According to PBEsol, 15R-silicon carbide in R3m (-1% biaxial strain parallel to (0001)) has an ε(0) of 10.5. In experiments on unstrained SiC (15R, R3m), the static permittivity is 9.7 (in the basal plane).

At the PBE level, elpasolite Cs2LiYCl6 in Fm-3m shows an ε(0) of 14.7.

According to PBEsol, alpha-cristobalite silica has an ε(0) of 4.0. Experimentally, SiO2 (P41212) has a static permittivity of 3.81 (cristobalite, ceramic, microwave frequency).

According to PBEsol, AlGaYN3 in P3m1 has an ε(0) of 12.4.

At the PBEsol level, GaIn2Sc2N5 in Cm shows an ε(0) of 57.8.

According to PBE, LiTl2InF6 in Fm-3m (remark: doubtful) has an ε(0) of 31.4.

According to PBEsol, delafossite AgInO2 (remark: doubtful) has an ε(0) of 9.0.

According to PBEsol, tetragonal zirconia (pressurized to 3 GPa) has an ε(0) of 41.9. Experimentally, ZrO2 (tetragonal, P42/nmc) at ambient pressure has a static permittivity of 26 (ceramic, 298 K, at 100 kHz).